DFT results

[RPBE//r2SCAN+rVV10] Si(111) capped by a monolayer of H, one on each topmost Si, etch step (*Si)SiCl3 + HCl(g) → *SiH + SiCl4(g) (HCl breaking the last Si-Si back bond; once the site has reacted with 2 HCl), 1.15 nm² supercell (remark: not checked against measurements; a better way to the gas may need less; other bonds change too; the product probably lies well above its usual form): product desorption energy = -0.20 eV
[r2SCAN+rVV10] aminated monoclinic HfO2(001), with 3.8 bridging NH2 and 3.8 bridging OH per nm², etch step *Hf + *NH2 + HF(g) → *Hf-F + NH3(g) (HF turning NH2 into NH3), 1.06 nm² supercell (remark: not checked against measurements; a better way to the gas may need less; the surface is metastable, as it has a lower form): product desorption energy = 1.24 eV
[r2SCAN+rVV10] SiO2(101) surface in the α-cristobalite phase with a silanol number of 4.9 OH/nm² (single silanols), etch step (*O)3SiF + HCl(g) + H2O(g) → (*O)2SiClF + *OH + H2O(g) (HCl breaking the Si-O back bond, with H2O as the proton's relay), cell area 1.63 nm² (remark: not checked against measurements; a better way to the gas may need less): desorption energy of the gas-phase product = 0.61 eV
[rev-vdW-DF2//r2SCAN+rVV10] otherwise clean Si(001)-2×1, with its top layer of Ge, reaction SnH2* → Sn* + H2(g) (elimination from an adsorbed fragment; the group's H leaves with one of its own H atoms) bridging neighbouring atoms of two dimers in one row (Ge and Ge), 2.36 nm² cell (remark: not checked against measurements; the surface rearranged as it relaxed): desorption energy of the gaseous product = 0.08 eV